PdTeSe (space group #156), +3% biaxial strain in the (0001) plane; PBE+D3(BJ); lattice constant a 4.023 Å; lattice constant c 4.695 Å; density 7.900 g/cm³; mean distance to the nearest neighbour 2.636 Å; shortest distance from Pd to its first shell of neighbours 2.612 Å; longest distance from Pd to its first shell of neighbours 2.683 Å
breithauptite (NiSb) (space group P63/mmc), -1% uniaxial strain along [0001]; MACE-MPA-0 (machine-learned potential) (remark: without LO-TO splitting); highest zone-center phonon 256 cm-1
InAl3O6 (space group #12); HSE06 hybrid DFT; theoretical band gap 4.97 eV
Ta2NbTiSi4 (space group #25); DFT (PBEsol); formation energy -0.42 eV/atom
Ta3WC4 (space group #12), C2/m order with 46% unlike pairs; MACE-MPA-0 (machine-learned potential); volume 11.0 Å³/atom
Mn6PbGe (space group #123); DFT (PBEsol) (remark: not the ground state); magnetic moment 1.76 μB/atom
TiSnS4 (space group #156), at 1 GPa; PBE+D3(BJ); volume 20.1 Å³/atom
Zn6O4SeS (space group P-3m1); DFT (PBEsol); volume 12.0 Å³/atom